Zn₄Se₃O [P4̄3m, no. 215] was studied in DFT (PBEsol), where its Voigt–Reuss–Hill shear modulus equals 28.97 GPa, its Young's modulus (Voigt–Reuss–Hill average) equals 77.28 GPa, its highest phonon frequency at q = 0 for the cell used in the calculation equals 368.3 1/cm, its enthalpy of mixing ΔH_mix from the F4̄3m end members ZnSe and ZnO equals 108.7 meV/atom, its Poisson's ratio (Voigt–Reuss–Hill average) equals 0.334 and its polycrystalline P-wave velocity equals 4.584 km s⁻¹.
Within DFT (PBEsol), Ti₂CN [P4/mmm, no. 123] (using the Zr₂CN cell parameters) is found to have a Debye temperature (elastic) of 657.4 K.